{"compound": "thermal ALD of ScSi on Sc/Si-terminated ScSi(010) (axes c < a < b) from Sc(Me-amd)3, then SiCl4, then H2", "system": "doses: 10 Pa for 2 s then 100 Pa for 10 s then 100 Pa for 10 s, with 5 s purges, Me-amd: N,N'-dimethylacetamidinate", "method": "a mean-field microkinetic model on optB88-vdW//rev-vdW-DF2 (worse than guessing on published processes)", "remark": "this model missed its lab check; the model has no silicide that is richer in Si; the model has no sink for the precursor's carbon, so any that stays limits growth; some by-products' volatility is assumed; saturation is unsure, as dense layers rebuild the surface; no growth of ScSi, with solid C favoured; that may be false, as this functional puts deposition too far uphill", "net Sc atom uptake per ALD cycle at 200 °C [atoms/nm²]": 0.00}